Within PBE, monoclinic HfSi2O6 (space group C2) is found to have a mean electron mass of 0.56 m_e.
FePtPdNi (space group Pmmm) was studied in PBEsol, where its energy of formation equals -0.13 eV/atom.